{"formula": "GeSi2O6", "sg": "C2, no. 5", "case": "Li_{i}^0 defect, supercell of 36 atoms", "xc": "DFT-PBEsol", "maximum host-atom displacement [Å]": 0.530}
{"formula": "NbC (niobium carbide)", "sg": "I4/mmm, no. 139", "case": "C_{i}^0 defect, 32-atom simulation cell, +1.6% equibiaxial strain parallel to (001)", "xc": "DFT-PBE", "maximum host-atom displacement [Å]": 0.374}
{"formula": "CrNb3S6", "sg": "P6_322, no. 182", "case": "N_{i}^0 defect, supercell of 40 atoms", "xc": "DFT-PBEsol", "maximum host-atom displacement [Å]": 0.891}
{"formula": "HfO2 (hafnium oxide)", "sg": "Pbca, no. 61", "case": "O_{i}^0 defect, supercell of 24 atoms", "xc": "DFT-PBE", "maximum host-atom displacement [Å]": 0.736}
{"formula": "FeSi-type PtAl", "case": "H_{i}^0 defect, supercell of 32 atoms", "xc": "DFT-PBE", "maximum host-atom displacement [Å]": 0.073}
{"formula": "Fe3CoF8", "sg": "Cmmm", "case": "neutral H interstitial, 24-atom cell", "xc": "DFT-PBEsol", "maximum host-atom displacement [Å]": 0.523}
{"formula": "GeSi7", "sg": "P-43m, no. 215", "case": "Ge_{i}^0 defect, supercell of 32 atoms", "xc": "DFT-PBE", "maximum host-atom displacement [Å]": 0.145}
{"formula": "SiGe", "sg": "P1", "case": "neutral Ge interstitial, 36-atom cell", "xc": "DFT-PBEsol", "maximum host-atom displacement [Å]": 0.163}
{"formula": "ZrS2 (zirconium disulfide)", "sg": "P2_1/c, no. 14", "case": "Zr_{i}^0 defect, supercell of 24 atoms", "xc": "DFT-PBEsol", "maximum host-atom displacement [Å]": 0.400}
{"formula": "LaOI (lanthanum oxyiodide)", "sg": "P4/nmm, no. 129", "case": "Li_{i}^0 defect, supercell of 24 atoms", "xc": "DFT-PBEsol", "maximum host-atom displacement [Å]": 0.070}
{"formula": "zinc-blende SiSn", "case": "Sn_{i}^0 defect, supercell of 32 atoms", "xc": "DFT-PBEsol", "maximum host-atom displacement [Å]": 1.742}
{"formula": "BiInH6", "sg": "P4/mmm, no. 123", "case": "Li_{i}^0 defect, supercell of 32 atoms", "xc": "DFT-PBEsol", "maximum host-atom displacement [Å]": 0.815}
{"formula": "SnSiO4", "sg": "P2_1, no. 4", "case": "V_{O}^0 defect (site 2 of 4), supercell of 24 atoms", "xc": "DFT-PBEsol", "maximum host-atom displacement [Å]": 0.581}
{"formula": "GeSiO4", "sg": "Pc, no. 7", "case": "H_{i}^0 defect, supercell of 24 atoms", "xc": "DFT-PBE", "maximum host-atom displacement [Å]": 0.304}
{"formula": "Al4PAs3", "sg": "Amm2, no. 38", "case": "P_{i}^0 defect, supercell of 64 atoms", "xc": "DFT-r2SCAN", "maximum host-atom displacement [Å]": 1.085}
{"formula": "Al3PAs2", "sg": "Cm", "case": "neutral P interstitial, 36-atom cell", "xc": "DFT-PBE", "maximum host-atom displacement [Å]": 1.114}